First-principles data

K₃NaZn₂F₈ [#164] by r²SCAN → hole mass (in the ab plane) 8.8 m_e
AgAu5 [Cm] by r²SCAN → plasma frequency 8.16 eV, rms Fermi velocity 12.7 ×10⁵ m/s, resistivity times mean free path 9.73 ×10⁻¹⁶ Ω m², lowest plasma frequency 7.73 eV, highest plasma frequency 8.82 eV, resistivity times mean free path along best axis 8.15 ×10⁻¹⁶ Ω m²